Calculated properties

Compound; Symmetry; Theory; Result
hexagonal SrCo₆O₁₁; P6₃/mmc; r2SCAN+U; "maximum atomic magnetic moment μ_max 2.34 Bohr magnetons; magnetisation μ_0M 0.00 T; energy by which FM order is favored over the best competing order -5 meV per magnetic atom"
Heusler Co₂TiGe(211) surface; -; DFT (r2SCAN); work function φ 3.90 eV
Ti3P-type Ta₃Si; -; DFT (r2SCAN); mean atomic volume 16.8 Å3/atom
orthorhombic Ag₃AlP₂; Cmce; r2SCAN+rVV10; heat of formation -0.07 eV per atom
monoclinic Ca₂CuIn; C2/m; DFT (r2SCAN); heat of formation -0.32 eV per atom
orthorhombic Ca(BrO₃)₂(100) surface; Fdd2; DFT (r2SCAN); VBM depth below vacuum 7.49 eV
hexagonal BaIrTe₃; P6₃/mmc; DFT (r2SCAN); mean atomic volume 32.3 Å3/atom
monoclinic BaPdSc₂O₆; P2₁/c; DFT (r2SCAN); calculated smallest valence-to-conduction band separation at the same k-point 1.34 eV